Computed values

clean Ge(001)-(2×1), reaction GeH3SiH3(g) → GeH3* + SiH3* (dissociative adsorption; the two halves go to facing atoms of two dimer rows) at whichever two nearby dimer atoms give the lowest path (bare Ge and bare Ge), 2.56 nm² cell by RPBE//r²SCAN+rVV10 (remark: r2SCAN+rVV10 missed its lab check on barriers) -> forward reaction barrier from the adsorbed state 0.74 eV, transition-state energy relative to the separated reactants 0.93 eV, reverse barrier 1.54 eV, overall reaction barrier, maximum energy rise from any state to a subsequent state 0.93 eV
second transition state in the aqueous cleavage of the Ge-Ge bond of GeH2(GeH3)-GeH3 (a cluster model of germanium) by water, 2 further explicit waters, in pure water, direct path with no adduct; at this point: 2 H transfers by ωB97M-V/SMD//B3LYP-D4 -> net atomic charge of the germanium centre from intrinsic atomic orbitals 0.69 e, IAO partial charge of the leaving germanium atom -0.34 e
H_i in low-density a-InGaZnO$_{4}$ (ρ = 5.53 g/cm³), 168-atom sample no. 1 by HSE06 + transition-state theory with r²SCAN prefactors (remark: a learned potential made the glass; the activation energy is too high, to judge by measurements) -> log D$_{0}$ (base 10, D$_{0}$ in cm²/s) from the Arrhenius relation D = D$_{0}$ exp(-E$_{a}$/kT), q = +1, 100 to 400 °C -1.2
bare cubic TaN(100), distorted, surface Ta atom (bonded to 5 N, and to O of the adsorbate; 0.2 Å below the adsorbate-free surface's top heavy atom) beside intact adsorbed MoOCl4, coverage 0.65 per nm² by r²SCAN on r²SCAN+rVV10 geometries (remark: the thin slab distorts; the surface is metastable, as it has a lower form; partly dissociated, with a bond stretched by over 18%; at best metastable, as a reacted form is lower) -> ground-state QTAIM charge of Ta 2.14 e, q$_{Bader}$(Ta) with the core hole (hole charge included) 1.76 e
formation of CrO(SiH$_{2}$ClO)Cl$_{3}$ from CrO$_{2}$Cl$_{2}$ and SiH$_{2}$Cl$_{2}$ via gas-phase addition by transition-state theory with Eckart tunneling on CCSD(T)//ωB97X-D3(BJ) (remark: not checked against measurements; part of the path wasn't followed, so the barrier may be higher; may be far slower at low pressure; its basis overbinds saddles with such heavy atoms, so the barrier is probably too low) -> log10 k at 100 °C (high-pressure limit, k in cm³ molecule⁻¹ s⁻¹) -34.1, log10 k at 200 °C (high-pressure limit, k in cm³ molecule⁻¹ s⁻¹) -30.1, log10 k at 300 °C (high-pressure limit, k in cm³ molecule⁻¹ s⁻¹) -27.4, log10 k at 400 °C (high-pressure limit, k in cm³ molecule⁻¹ s⁻¹) -25.5
bare (001) surface of C54-TiSi$_{2}$, surface Ti atom (bonded to 7 Si, and to O of the adsorbate; 0.1 Å below the adsorbate-free surface's top heavy atom) beside reacted W(CO)6 (split into C6O5W (on Si and Ti) and O (on Si and Ti)), coverage 0.64 per nm² by r²SCAN on r²SCAN+rVV10 geometries (remark: the thin slab distorts; the surface is metastable, as it has a lower form; other products may be lower) -> ground-state QTAIM charge of Ti 1.29 e, q$_{Bader}$(Ti) with the core hole (hole charge included) 0.89 e
the reactant complex of the gas-phase ligand exchange Ir(Me-amd)(CO)2 + SiH2Cl2 → IrCl(CO)2 + SiH2ClN(C(CH3)(NCH3))(CH3), singlet; Me-amd: N,N'-dimethylacetamidinate by ωB97X-D3(BJ) -> d(Si–N) for the bond formed by the reaction 2.90 Å, Si-N Mayer bond order (bond formed by the reaction) 0.07
amorphous phase of In-Ga-Zn-O with 2:1:1 cation stoichiometry, Ga atom (with a share of the trapped electrons; neighbours O at 1.90, 1.91 and 1.96 Å; nearest metal In at 2.80 Å; 1.46 Å from the defect) at an O vacancy holding one H (charge -1; as H on metal; the missing O was bonded to 1 In, 1 Ga and 1 Zn; nearest metals Ga at 1.5 Å, In at 1.8 Å, Zn at 2.1 Å, In at 3.6 Å and In at 3.6 Å) by r2SCAN (remark: not checked against measurements; a learned potential made the glass; it may ionize in a larger cell; metals trap two of the electrons, and in HSE06 such forms are almost never as stable as charge +1; without the cell's charged background, about 0.2 eV higher per unit of positive charge; with the core hole its sign may differ) -> initial-state ΔBE(Ga 1s) vs. the Ga mean in the defect-free film -0.08 eV, defect-induced initial-state shift in the Ga 1s binding energy of the same atom 0.22 eV
amorphous phase of In-Ga-Zn-O with 1:1:2 cation stoichiometry, O atom (bonded to 2 Ga and 1 Zn; 3.39 Å from the defect) at an O vacancy holding two H (charge +2; as one H on metal and a hydroxyl; the missing O was bonded to 1 Ga and 2 Zn; nearest metals Ga at 1.9 Å, Zn at 2.0 Å, Zn at 2.5 Å, Ga at 3.3 Å and Zn at 3.4 Å) by LAK on r²SCAN geometries (remark: such values missed their lab check; a learned potential made the glass) -> ¹⁷O quadrupole coupling constant (C_Q) 4.46 MHz
rhombohedral AlF$_{3}$, vanadium substitutional on Al by r²SCAN with HSE06 band edges (remark: a further charge may be stable; this method missed its lab check) -> lowest value of q among the stable charge states -1 e
gallium phosphide GaP, Nb substitutional on Ga, with the pure elements as reservoirs by HSE06 (remark: a hybrid suits this metal reservoir poorly; not checked against measurements) -> formation energy for E$_{F}$ in the middle of the band gap 1.52 eV, most stable charge state with the Fermi level at midgap 0.00 e, formation energy E$_{f}$ of the defect with charge +1 for a Fermi level at the top of the valence band 1.00 eV, formation energy E$_{f}$ of the defect with charge 0 for a Fermi level at the top of the valence band 1.52 eV, formation energy E$_{f}$ of the defect with charge -1 for a Fermi level at the top of the valence band 3.62 eV
Si, Fe–Au defect pair (Fe$_\text{i}$–Au$_\text{Si}$), charge 0, spin 3/2, about Cs symmetry, nucleus: Au with 4 Si at 2.33 to 2.47 Å and 1 Fe at 2.56 Å, part of the defect, 2.56 Å from the atom with the most spin by DD-PBE0 on HSE06 geometries (remark: transition-metal guests' couplings missed their lab check) -> ¹⁹⁷Au isotropic hyperfine coupling constant 9.79 MHz, dipolar part T of the ¹⁹⁷Au hyperfine coupling (A∥ = a$_{iso}$ + 2T) 2.03 MHz